Simulation summary

Crystal, Space group, Theory, Absorptive part of the interband relative permittivity at 3 eV, Absorptive part of the interband relative permittivity at 5 eV
Y2In3Ge, Pmm2, r2SCAN, 15, 6.6